Calculated properties

Within hybrid DFT (HSE06), TlSbO3 (space group Fd-3m) is found to have a calculated E_g (direct) of 1.30 eV.
CoBrCl (space group Pmm2) was studied in r2SCAN+rVV10, where its exfoliation energy equals 13.2 meV/Å².
The (010) surface of ruthenium silicide (Ru2Si) (space group Pnma) was studied in DFT (r2SCAN), where its surface energy σ equals 2.39 J m-2.
Within PBEsol, GaN: GaN with 1 O and 3 H added, and 1 Ga and 1 N removed, in charge state +1, structure 96ff25 is found to have a net change in energy since the start of -1.77 eV.